vacancy-ordered double perovskite rubidium hexabromotitanate(IV), Ti-site Sb (Sb$_{Ti}$), substituted fraction x = 1/4 by N12 (remark: doubtful: it includes the strain energy of another functional's geometry) → substitution energy 3.19 eV
α-Sn in Fd-3m, Na substituting for Sn, 1 in 32 by r2SCAN meta-GGA → lattice constant a 6.570 Å, mean distance from the doped site to its 4 nearest neighbours 3.015 Å, change in volume per atom 0.152 %
MgZnSn in Cmc2$_1$, no. 36, Zn-site Cd (Cd$_{Zn}$), substituted fraction x = 1/8 by HSE06 hybrid DFT → substitution energy 0.19 eV
Y2RuNi in Fm-3m, (110) surface, 4.7 Å film by HSEsol (remark: doubtful: it includes the strain energy of another functional's geometry) → surface energy 1.36 J/m2
IrRu3O8 in Immm by r²SCAN+rVV10 → density of states within about 0.4 eV of the Fermi level 0.475 states/eV per atom, energy of mixing from RuO2 and IrO2 in the P42/mnm structure -11.38 meV/atom
PdAu$_4$Ag$_4$ in I4/mmm, no. 139, (001) facet, slab thickness = 8.0 Å by PET-MAD-S 1.6 (machine-learned potential) → surface energy 1.15 J/m2
In$_4$SnO$_8$ in C2/m, no. 12, neutral In vacancy (V$_{In}$) (4-fold site), 26 atoms per supercell by r2SCAN meta-GGA → net spin moment of the cell 3 μB
double perovskite strontium aluminum niobate, Nb-site Pt (Pt$_{Nb}$), substituted fraction x = 1/4 by TM → net spin moment of the cell 0.999 μB, largest spin moment on one atom 0.353 μB
YIn2SnSe4 in P2/m, neutral Se-on-Sn antisite, 32-atom cell by HSE06 hybrid DFT (remark: doubtful: the cell's symmetry or starting geometry may have kept it from a lower structure) → density of states within about 0.4 eV of the Fermi level 0.186 states/eV per atom
WO3 in Pm-3m, Re substituting for W, 1 in 8 by r2SCAN meta-GGA → lattice constant a 3.790 Å, mean distance from the doped site to its 6 nearest neighbours 1.864 Å, change in volume per atom -0.488 %
Sr$_3$Rh$_7$Cu$_2$ in C2/m, no. 12, neutral Rh vacancy (V$_{Rh}$) (7-fold site), 36-atom cell, chemical potentials of the pure elements by PET-MAD-S 1.6 (machine-learned potential) → formation energy 1.38 eV
ScGaN2 in C2/m, (010) surface, 6.2 Å film by r2SCAN meta-GGA (remark: doubtful: the cells may differ in a second way, such as a distortion that only some of them made, so their differences needn't come from the stated change) → electron affinity 3.13 eV
SrGaSiH in P3m1, no. 156, Ga-site Ge (Ge$_{Ga}$), substituted fraction x = 1/9 by r2SCAN meta-GGA → lattice constant a 4.173 Å, lattice constant c 4.969 Å, change in volume per atom -0.051 %
MgRu$_2$Ge$_2$ in I4/mmm, no. 139, (100) facet, slab thickness = 6.3 Å by HSE06 hybrid DFT (remark: doubtful) → work function 4.48 eV
rhombohedral lanthanum aluminate, La-site W (W$_{La}$), substituted fraction x = 1/8 by DFT (PBEsol) → substitution energy 9.34 eV
Au3Ag3Ga in P63/m, Pb substituting for Ga, 1 in 4 by r2SCAN meta-GGA → density of states within about 0.4 eV of the Fermi level 0.275 states/eV per atom